crystal  symmetry  method  average hole effective mass [m₀]
monoclinic Bi3SICl2  C2/m  r2SCAN+rVV10, averaged at 300 K  0.37